compound  case  theory  remark  result
clean NiAl(110)  reaction Hf(MeCp)2Me(OMe) → Hf(MeCp)2(OMe)* + Me* (Hf(MeCp)2Me(OMe) = methoxo(methyl)bis(methylcyclopentadienyl)hafnium), 0.92 nm² cell  rev-vdW-DF2//r2SCAN+rVV10  r2SCAN+rVV10 missed its lab check on barriers  activation barrier relative to the adsorbed state 1.30 eV; transition-state energy referenced to the reactants at infinite separation 0.25 eV
amorphous Si₃N₄ functionalized with fluorine at 4.3 atoms/nm² and NH at 4.3 groups/nm²  reaction N-H* + Ru(PhEt)(Et-chd) → N-Ru(PhEt)(Et-chd·H)* (Ru(PhEt)(Et-chd) = (1-ethyl-1,4-cyclohexadiene)(ethylbenzene)ruthenium), 1.16 nm² cell  r2SCAN+rVV10  this method missed its lab check on barriers; a lower path may exist; crowded by its periodic images; its edge-sharing tetrahedra may be unusually reactive; one patch of a glass that a learned potential made; the saddle may be that of another motion; the slab has a lower form  activation barrier relative to the adsorbed state 1.70 eV
clean Ru(101̄0) surface  reaction Ru(EtCp)2 → Ru(EtCp)* + EtCp* (Ru(EtCp)2 = bis(ethylcyclopentadienyl)ruthenium), 0.92 nm² cell  rev-vdW-DF2//r2SCAN+rVV10  r2SCAN+rVV10 missed its lab check on barriers; a higher saddle may lie on the way; crowded by its periodic images; its electronic state is in doubt; r2SCAN+rVV10's magnetism here may be an artefact; the adsorbed molecule has a nearly broken bond; the saddle may be that of another motion  activation barrier relative to the adsorbed state 0.81 eV
(110)-oriented Mo with a (2×1) superstructure of O in threefold hollows (one O per two surface Mo atoms)  reaction Hf(NEtMe)4 → Hf(NEtMe)3* + NEtMe* (Hf(NEtMe)4 = tetrakis(ethylmethylamido)hafnium), 1.12 nm² cell  rev-vdW-DF2//r2SCAN+rVV10  r2SCAN+rVV10 missed its lab check on barriers; a lower path may exist; crowded by its periodic images  activation barrier relative to the adsorbed state 0.21 eV; transition-state energy referenced to the reactants at infinite separation -2.12 eV